Calculated properties

gas-phase dissociation ZnMe(NCO)⁺ → ZnMe + NCO⁺
functional: ωB97M-V//ωB97X-D3(BJ)
remark: not checked against measurements
fragmentation energy at 0 K: 6.05 eV

gas-phase reaction SnH(NH2)2⁻ → Sn(NH2)2 + H⁻
functional: ωB97M-V//ωB97X-D3(BJ)
remark: not checked against measurements
fragmentation energy at 0 K: 2.15 eV

reaction MoCl5(SH)⁺(g, rearranged) → MoCl4(SH)(g) + Cl⁺(g)
functional: ωB97M-V//ωB97X-D3(BJ)
remark: not checked against measurements
fragmentation energy at 0 K: 6.24 eV

removal of one neutral fluorine atom from GeF4⁺ in vacuum to leave GeF3⁺
functional: ωB97M-V//ωB97X-D3(BJ)
remark: not checked against measurements; unsure, as CCSD(T) disagrees
fragmentation energy at 0 K: 0.63 eV